First-principles data

orthorhombic AsCa₃N, nitrogen-site carbon
functional: the study of a defect (r2SCAN+rVV10, along one configuration coordinate)
defect's Huang-Rhys factor: 9.4
room-temperature width of the acceptor's emission band: 0.347 eV

Ca3Si2O7 (P21/c), Na on Ca's site
functional: the study of a defect (r2SCAN, along one configuration coordinate)
defect's Huang-Rhys factor: 19.1
room-temperature width of the acceptor's emission band: 0.818 eV

tungstia (Pbcm), oxygen-site nitrogen
functional: the study of a defect (r2SCAN, along one configuration coordinate)
defect's Huang-Rhys factor: 13.7
room-temperature width of the acceptor's emission band: 0.685 eV

Bi₂O₄Sr (C2/m), bismuth-site lead
functional: the study of a defect (r2SCAN+rVV10, along one configuration coordinate)
defect's Huang-Rhys factor: 17.5
room-temperature width of the acceptor's emission band: 0.497 eV

NASICON-type BaO₂₄P₆Ti₄, oxygen-site nitrogen
functional: the study of a defect (r2SCAN, along one configuration coordinate)
defect's Huang-Rhys factor: 15.6
room-temperature width of the acceptor's emission band: 0.738 eV